{"compound": "BeCd₃S₂Se₂", "space_group": "R3m", "method": "PBE0", "computed band gap [eV]": 2.49}
{"compound": "LaOPPt", "space_group": "P4/nmm", "method": "r²SCAN", "computed band gap [eV]": 0.00}